Formula  Symmetry  Case  Functional  Remark  Result
gaseous SiF3NHNH2  -  -  ωB97X-D3(BJ)  -  dipole moment μ 4.01 D
gas-phase reaction GeHI3 → GeHI2 + I  -  -  a collision-limit estimate on CCSD(T)//PBE0-D3(BJ)  not checked against measurements  upper-limit estimate of log10(k∞ / s⁻¹) at T = 200 °C -9.8; upper-limit estimate of log10(k∞ / s⁻¹) at T = 300 °C -5.1; upper-limit estimate of log10(k∞ / s⁻¹) at T = 400 °C -1.7
am-Ga2O3  -  O atom (bonded to 3 Ga at 1.88 to 2.06 Å), defect-free, melt-quenched sample 1  DFT-r2SCAN  such values missed their lab check; a learned potential made the glass  ¹⁷O NMR quadrupolar coupling parameter C_Q 5.11 MHz; asymmetry parameter η of the electric field gradient tensor 0.81
scission of surface-bound CH2CCH into surface-bound CH2C and CH on the Al/Rh termination of RhAl(110)  -  -  rev-vdW-DF2  not checked against measurements  ΔrE for separately adsorbed species 1.12 eV
am-InGaZnO4  -  O atom (bonded to 1 In, 1 Ga and 1 Zn; to 1 In, 1 Ga and 2 Zn without the defect; 2.66 Å from the defect) at an O vacancy holding one H (charge +1; as H on metal; the missing O was bonded to 1 In, 1 Ga and 1 Zn; nearest metals Ga at 1.7 Å, Zn at 2.1 Å, In at 2.3 Å, Zn at 2.8 Å and Zn at 3.0 Å)  LAK on r2SCAN geometries  such values missed their lab check; a learned potential made the glass; the sign means little, as η is near 1  ¹⁷O NMR quadrupolar coupling parameter C_Q 2.49 MHz
reaction Ni(CH3CH(CH3)NC(CH2)NCH(CH3)CH3)(iPr-amd)* → Ni(iPr-amd)* + CH3CH(CH3)NC(CH2)NCH(CH3)CH3* on Si-terminated NiSi2(111)  -  iPr-amd: N,N'-diisopropylacetamidinate  r2SCAN+rVV10//rev-vdW-DF2  the same calculation in rev-vdW-DF2 missed its lab check; close to its periodic image, so may depend on the cell's size  forward barrier Ea,fwd, referenced to the adsorbed reactant 0.17 eV
free pair of neutral fluorine and sodium atoms  -  classical trajectories on the repulsive branch of the lowest potential curve found, F impinging on stationary Na, laboratory impact energy  scalar-relativistic r2SCAN  not checked against measurements  nuclear stopping cross-section εn at an incident energy of 183 eV 171 eV Å²; nuclear stopping cross-section εn at an incident energy of 548 eV 253 eV Å²; nuclear stopping cross-section εn at an incident energy of 1826 eV 368 eV Å²; nuclear stopping cross-section εn at an incident energy of 5479 eV 425 eV Å²
amorphous TiO2 with 4.1×10¹⁴ OH/cm²  -  reaction C3H9OSi* + H2 → C3H10OSi + H* at a full inhibitor layer of (dimethylamino)trimethylsilane (bound by SiMe3(NMe2) + H* → SiC3H9* + C2H7N; 3.4 per nm²), 10 Pa gas pressure, 1.46 nm² cell  transition-state theory on HSE06-D3(BJ)//r2SCAN+rVV10  r2SCAN+rVV10 missed its lab check on layers' densities and losses; one patch of a glass that a learned potential made  Arrhenius activation energy of the reaction from the adsorbed state at 250 °C 1.70 eV; lg(k/s⁻¹) for the reaction starting from the adsorbed state, 250 °C -5.5; log10 of the rate constant of the reverse reaction in s⁻¹ at 250 °C 12.7; log10 of the reaction probability per impingement at T = 250 °C -18.9
free pair of neutral xenon and iridium atoms  -  pair energy minus the sum of the isolated-atom energies, lowest state found  scalar-relativistic MP2  not checked against measurements  interatomic potential at 1 Å 339.4 eV; interatomic potential at 1.1 Å 217.1 eV
decomposition of surface-bound CH3OH to surface-bound CH3 and OH on aluminum-terminated Al3Ta(110)  -  -  harmonic transition-state theory on r2SCAN+rVV10//rev-vdW-DF2  the same calculation in rev-vdW-DF2 missed its lab check on barriers; a structure isn't fully relaxed; the program warned about an electronic state  log₁₀ of the forward rate constant kf (s⁻¹) at 200 °C 5.8; log₁₀ of the forward rate constant kf (s⁻¹) at 300 °C 7.3; log₁₀ of the forward rate constant kf (s⁻¹) at 400 °C 8.3; log10 of the backward rate constant in site⁻¹ s⁻¹ at 300 °C and unit coverages -7.7; log10 of the reaction probability per gas-surface collision at 300 °C -2.0
CH3-covered Si-terminated IrSi(011) (cell axes b < a < c)  -  1.57 nm² surface supercell  rev-vdW-DF2  -  work function Φ at 10.2 nm⁻² 4.19 eV; adsorbate Bader charge, averaged over the adlayer, at 10.2 adsorbates/nm² -0.41 e
wurtzite AlN  P63mc  As on Al's site, charge -3, spin 1/2, about C1 symmetry, nucleus: Al with 4 N at 1.81 to 1.90 Å, 3.22 Å from the atom with the most spin  r2SCAN on HSE06 geometries  this charge is never the stable one  ²⁷Al nuclear quadrupole coupling constant (NQCC) -4.77 MHz; N↑ − N↓ in the atom's Voronoi cell 0.008 electrons
Al3 Cu2  #164  Cu–vacancy pair on the Al sublattice  DFT-PBEsol  the same calculation in r2SCAN missed its lab check on diffusion in compounds; its lowest form is Cu vacancy plus 2 × Cu on Al's site; a lower path may exist  Em (∥ c) from the lowest metastable minimum on the path 0.73 eV
CF2/a-SiO2 (2.1 OSiMe3 nm⁻², 2.1 OH nm⁻²)  -  coverage 0.69 per nm², reacted: CHF2 (with H from the surface, on C)  rev-vdW-DF2//r2SCAN+rVV10  not checked against measurements; one small patch, and a learned potential made the glass; the surface is metastable, as it has a lower form; other products may be lower  E_ads for reactive adsorption from the gas phase (negative if exothermic) -2.73 eV
clean W(110) surface  -  reaction [C2H3O2]* + Ru(EtCp)2 → EtCp* + [C2H3O2]Ru(EtCp)* (Ru(EtCp)2 = bis(ethylcyclopentadienyl)ruthenium) at a full inhibitor layer of acetic acid (bound by AcOH → C2H3O2* + ½ H2; 7.4 per nm²), less one molecule per cell,, 1.48 nm² surface unit cell  optB88-vdW//r2SCAN+rVV10  not checked against measurements; from a constrained structure, not a true saddle  ETS relative to the separated reactants 6.41 eV; energy barrier with respect to the adsorbed state 6.95 eV
reaction SiCl2N(C(CH3)(NCH3))(CH3)* → Me-amd* + SiCl2* on Sc/Si-terminated ScSi(010) (axes c < a < b)  -  Me-amd: N,N'-dimethylacetamidinate  harmonic transition-state theory on optB88-vdW//rev-vdW-DF2  the same calculation in rev-vdW-DF2 missed its lab check on barriers; the program warned about an electronic state; further bonds break past the saddle  log₁₀ of the forward rate constant kf (s⁻¹) at 200 °C 11.0; log₁₀ of the forward rate constant kf (s⁻¹) at 300 °C 11.4; log₁₀ of the forward rate constant kf (s⁻¹) at 400 °C 11.6; log10 of the backward rate constant in site⁻¹ s⁻¹ at 300 °C and unit coverages 1.5
monolayer of NbOBr2 isostructural with NbOI2  -  at +1% biaxial strain, in a form with the cell's two metals shifted opposite ways, on the polar form's lattice  r2SCAN+rVV10  not checked against measurements  energy relative to the polar phase 10.45 meV per 8-atom cell
Ni3 Sn2  #62  crystal structure from r2SCAN, cell edges b, a, c in order of increasing length  r2SCAN + spin-orbit coupling + Boltzmann transport with a constant mean free path  the same calculation in r2SCAN missed its lab check  weak-field ordinary Hall coefficient at 295 K with the magnetic field along the a axis 1.45 ×10⁻¹⁰ m³/C; ordinary RH (B ∥ b, B → 0, 295 K) 2.83 ×10⁻¹⁰ m³/C; initial slope dρ_H/dB of the ordinary Hall resistivity at 295 K for B ∥ c (negative if electron-like) 0.155 ×10⁻¹⁰ m³/C; direction-averaged ordinary low-field Hall coefficient RH at 295 K (negative for electrons) 1.48 ×10⁻¹⁰ m³/C
cubic BAs  -  Ni substituting for B, defect charge -1, spin magnetic moment 2 μB  HSE06 (partly with r2SCAN force constants) + T-matrix  not checked against measurements; leaves out scattering by the defect's spin or reorientation; from a small supercell, whose images affect the defect strongly; rough, as an atom is too loosely held to be harmonic  resonant frequency of phonon–defect scattering 0.44 THz
Mo  #229  freestanding 0.47-nm-thick (100)-oriented thin film, 3-layer slab  RPBE on rescaled r2SCAN geometries  -  electronic density of states at the Fermi energy, N(EF) 1.24 states/(eV atom)
gas-phase reaction Ru(EtCp)2 → Ru(cyclo[C(CH2)CHCHCHCH])(EtCp) + CH3  -  -  a collision-limit estimate on PBE0-D3(BJ) with Lindemann falloff  not checked against measurements  log10 of the upper-bound rate coefficient in s⁻¹ (300 °C, 100 Pa N2 buffer gas) -10.4
F interstitial at the coincidence-lattice interface between Si-terminated CoSi2(111) and Ru(0001)  -  Γ = 1/0.86 atoms/nm², 7:13 interface supercell, twisted by 5.2°, Ru lattice strained 2% and 2%  DFT-r2SCAN  this method missed its lab check; an idealized interface, with no sites tried inside the Ru; the conductor would break within itself first  Rice-Wang change in work of separation per solute atom, solute on the CoSi2 fracture surface (negative if embrittling) -3.20 eV; areal change in work of separation caused by the solute (negative if embrittling), solute on the CoSi2 fracture surface -0.60 J/m2
S on Ga's site in free-standing monolayer GaS  -  -  rev-vdW-DF2  such values missed their lab check  (+/0) thermodynamic transition level above the valence band edge 0.25 eV; (+/0) thermodynamic transition level below the conduction band edge 2.18 eV; (+1/0) charge transition level relative to the vacuum level -6.20 eV; (0/-) thermodynamic transition level above the valence band edge 0.82 eV; (0/-) thermodynamic transition level below the conduction band edge 1.61 eV; (0/-1) charge transition level relative to the vacuum level -5.63 eV
Ta(CH3OH)(CH3O)2(NH2)* on the N-terminated ε-TaN(10-11) surface  -  -  rev-vdW-DF2  -  d(Ta–N) in the adsorbate 2.18 angstrom
Si2 W1  #139  Ni substituting for Si  DFT-r2SCAN  not checked against measurements; may not be converged with the cell's size  Ni impurity formation energy, referenced to bulk Ni and bulk Si 1.20 eV
diamond-cubic Ge  -  substitutional B impurity, lowest formation energy configuration for each q  DFT-r2SCAN  -  relaxation volume for q = -1, EF at the VBM -22.5 Å3; relaxation volume at charge -1, Fermi level at the bottom of the conduction band -30.0 Å3; linear strain dependence of the formation energy under in-plane biaxial tension on (001), defect charge -1, Fermi level pinned at the valence band edge 131 meV/%; formation energy change per unit tensile strain under [110] uniaxial stress, q = -1, EF at the valence band maximum 64 meV/%
O* on clean TiN(100)  -  θ = 0.86 nm⁻²  r2SCAN+rVV10  a bond of the surface opens  shortest bond from adsorbate O to surface Ti 1.64 angstrom
reaction Ir(EtCp)(chd)* → Ir(cyclo[C(CHCH3)CHCHCHCH])(chd)* + H* on Ir(111) precovered with 7.4 O per nm²  -  1.61 nm² cell, chd: 1,3-cyclohexadiene  rev-vdW-DF2  this method missed its lab check on clean surfaces' barriers; the barrier may be too high, as the path starts above the reactants' lowest state; any barrier to entering the layer is left out  apparent activation energy relative to the gas-phase reactant -0.19 eV
InP (F-43m) with Ge on 3.7% of the P sites (7.3×10²⁰ cm⁻³)  -  periodic array of neutral dopants, at the undoped r2SCAN+rVV10 lattice, no spin-orbit coupling  DFT-r2SCAN  the same calculation in HSE06 missed its lab check  theoretical change in Eg on adding as many holes to the undoped host in jellium 0.014 eV; optical bandgap increase of the undoped host with as many holes in a homogeneous neutralizing background 0.373 eV; hole effective mass from the plasma frequency (undoped host in jellium, same p) 0.520 m_0; unscreened plasma frequency ħω_p (undoped host, same hole density, compensating jellium) 1.39 eV
cyclo[C(C)CCHC(CC)CHCH] adsorbed on Ru(0001)  -  -  r2SCAN+rVV10//rev-vdW-DF2  the same calculation in rev-vdW-DF2 missed its lab check  energy of formation from CH4(g) and H2(g) 11.13 eV
C11b MoSi2 (-4 7 -1)/(1 -6 13) 67° asymmetric grain boundary  -  -  DFT-r2SCAN  -  radius of the largest sphere containing no nuclei 2.15 angstrom
the gas-phase dissociative ionization e⁻ + IrO2(OH)2 → IrO(OH)2⁺ + O + 2 e⁻  -  -  r2SCAN-D4//ωB97X-D3(BJ)  not checked against measurements  reaction threshold energy from thermochemistry at 0 K 12.83 eV